Simulation summary

## Ga7Te10 (R32, No. 155), +2.4% uniaxial strain along [1-100], other dimensions held
r2SCAN results
mean distance to the nearest neighbour: 2.611 Å
shortest distance from Te to its first shell of neighbours: 2.562 Å
longest distance from Te to its first shell of neighbours: 2.706 Å

## face-centered cubic ruthenium metal
PBE results
mean distance to the nearest neighbour: 2.692 Å
lattice constant a: 3.808 Å
mean distance from the Ru site to its 12 nearest neighbours: 2.692 Å

## AuInO (P4/mmm, No. 123)
PBEsol results
remark: doubtful
mean distance to the nearest neighbour: 2.324 Å
lattice constant a: 3.334 Å
lattice constant c: 4.616 Å
mean distance from the Au site to its 4 nearest neighbours: 2.357 Å

## LiNi2Sn (Fm-3m), +2% biaxial strain in the (110) plane, other dimensions held
PBE results
mean distance to the nearest neighbour: 2.615 Å
shortest distance from Ni to its first shell of neighbours: 2.611 Å
longest distance from Ni to its first shell of neighbours: 2.663 Å